Computed values

CCSD(T)//ωB97X-D3(BJ) run on the gas-phase dissociative electron attachment e⁻ + c-C4H2F4 → C4H2F3⁻ (SMILES F[C]1C=CC1(F)F) + F, parent molecule: 3,3,4,4-tetrafluorocyclobutene (remark: not checked against measurements) finished: Eth (thermochemical, 0 K) = 3.73 eV
r2SCAN-D4//ωB97X-D3(BJ) run on ionizing collision of an electron with a free SbClBr molecule producing SbCl + Br⁺ + 2e (remark: not checked against measurements) finished: Eth (thermochemical, 0 K) = 14.59 eV
r2SCAN-D4//ωB97X-D3(BJ) run on the gas-phase dissociative electron attachment e⁻ + MoO2S → MoO2⁻ + S (remark: not checked against measurements) finished: Eth (thermochemical, 0 K) = 2.42 eV
PBE0-D3(BJ)//ωB97X-D3(BJ) run on gas-phase dissociative electron attachment e⁻ + ZrCl3(NEt2) → ZrCl2(NEt2) + Cl⁻ (remark: not checked against measurements) finished: Eth (thermochemical, 0 K) = 1.47 eV
r2SCAN-D4//ωB97X-D3(BJ) run on gas-phase dissociative ionization e⁻ + HNMe2 → NMe2⁺ + H + 2 e⁻, parent molecule: dimethylamine (remark: a ground state's spin is unsure; the ion is taken intact, though it has a lower isomer) finished: Eth (thermochemical, 0 K) = 12.30 eV
ωB97M-V//ωB97X-D3(BJ) run on the gas-phase dissociative ionization e⁻ + SiEtF2 → SiEtF⁺ + F + 2 e⁻ (remark: not checked against measurements) finished: Eth (thermochemical, 0 K) = 13.56 eV
ωB97M-V//ωB97X-D3(BJ) run on IrCl3⁺ formation from gas-phase IrCl3Br (e⁻ + IrCl3Br → IrCl3⁺ + Br + 2e⁻) (remark: not checked against measurements; includes a large, rough spin-orbit shift; a ground state's spin is unsure) finished: Eth (thermochemical, 0 K) = 11.11 eV
r2SCAN-D4//ωB97X-D3(BJ) run on the gas-phase ion-pair formation e⁻ + SiCl3(NEtMe) → SiCl3⁻ + NEtMe⁺ (rearranged) + e⁻ (remark: not checked against measurements) finished: Eth (thermochemical, 0 K) = 6.43 eV